Computed values

r2SCAN+rVV10 run on adsorbed BCl3 on fluorinated bixbyite-phase In2O3(111) with an F density of 10.1 nm⁻², intact molecule, surface coverage 0.56 nm^-2 (remark: one of several forms of this termination; a bond of the surface opens) finished: shortest interfacial Cl-In bond, adsorbate Cl to substrate In = 2.68 Å, shortest interfacial B-F bond, adsorbate B to substrate F = 1.41 Å, largest B-Cl bond length change, adsorbed minus free molecule = 0.173 Å
G0W0@ωB97X-D3(BJ)//ωB97X-D3(BJ) run on gaseous Co(CO)(NO), name: carbonyl(nitrosyl)cobalt (remark: not checked against measurements; spin-contaminated) finished: binding energy of occupied level 7, counted from the highest, with levels of like energy grouped = 9.7 eV, binding energy of occupied level 8, counted from the highest, with levels of like energy grouped = 10.1 eV, binding energy of occupied level 9, counted from the highest, with levels of like energy grouped = 10.6 eV, binding energy of occupied level 10, counted from the highest, with levels of like energy grouped = 14.3 eV, binding energy of occupied level 11, counted from the highest, with levels of like energy grouped = 14.4 eV, binding energy of occupied level 12, counted from the highest, with levels of like energy grouped = 15.5 eV
rev-vdW-DF2 run on adsorbate-free Rh(111), band of the in-plane vibration of H bonded to three Rh (the lower in wavenumber of 2 such; one mode per cell) at the reacting site after the step N2H4 → NHNH2* + H* (N2H4 dissociates at a bond to H), in-plane cell area of 1.0 nm² (remark: not checked against measurements; the product may have lower forms) finished: IR intensity per cell with the field normal to the surface = 0.0 km/mol
ωB97X-D3(BJ) run on transition state of the gas-phase protolysis Pt(CH3)2CpCl + HCl → Pt(CH3)CpCl2 + CH4, singlet channel, step 2 out of 2 finished: platinum–carbon distance for the bond that the reaction cleaves = 2.79 Å, Pt-C Mayer bond order (bond broken by the reaction) = 0.24, hydrogen–chlorine distance for the bond that the reaction cleaves = 2.47 Å, H-Cl Mayer bond order (bond broken by the reaction) = 0.06, distance between the Pt and Cl atoms that become bonded in the reaction = 3.26 Å, Pt-Cl Mayer bond order (bond formed by the reaction) = 0.29
HSE06 hybrid DFT run on rutile SnO2, Ca hopping between interstitial positions, path: the lowest for long-range travel along one line, charge +2 (remark: not checked against measurements) finished: ΔP_min, lowest principal value of the transition-state elastic dipole tensor less the orientational average of the ground-state one (P > 0 for expansion) = -2.7 eV, second-largest eigenvalue of the migration dipole tensor P_sad − ⟨Pgs⟩, ground state averaged over its orientations, positive sign for dilation = 0.8 eV, largest eigenvalue of ΔPij = Pij(saddle) − ⟨Pij(ground state)⟩ averaged over orientations (positive for lattice expansion) = 0.8 eV
r2SCAN on HSE06 geometries run on alpha-quartz GeO2, N(O)-N(O) pair, charge -1, spin 1/2, about C1 symmetry, nucleus: Ge with 3 O at 1.74 to 1.76 Å and 1 N at 1.81 Å, 1.81 Å from the atom with the most spin (remark: this charge is never the stable one) finished: ⁷³Ge NQCC (eQV_zz/h) = 24.6 MHz, N↑ − N↓ in the atom's Voronoi cell = -0.002 electrons
r2SCAN+rVV10 run on SiO2(101) (α-cristobalite, 4.9 single silanols/nm²), reaction O-Hf(C5H5)(NMe2)2* + O → O-HfO(C5H5)(NMe2)* + NMe2 (ligand's substitution by a radical; following O-H* + HfCp(NMe2)3 → O-Hf(C5H5)(NMe2)2* + HNMe2; the grafted Hf is bonded to one O of the surface), in-plane supercell area of 1.63 nm² finished: ΔZPE (separated reactants → separated products) = -0.05 eV
HSE06 ΔSCF on r2SCAN+rVV10 geometries run on clean monoclinic HfO2(-111) surface, Si atom (bonded to 3 Cl and Si, and to O of the surface) of intact adsorbed Si2Cl6, surface concentration Γ = 0.76 nm⁻² (remark: not checked against measurements; at best metastable, as a reacted form is lower) finished: chemical shift ΔEb of the silicon 2p3/2 binding energy relative to silicon bonded to 3 chlorine atoms and to silicon in Si2Cl6 vapour = -1.64 eV